Simulation summary

a-InGaZnO4, Zn atom (bonded to 4 O at 1.92 to 2.03 Å), defect-free quenched configuration #5 / HSE06 on r2SCAN geometries (remark: such values missed their lab check; a learned potential made the glass) / C_Q(⁶⁷Zn) 15.1 MHz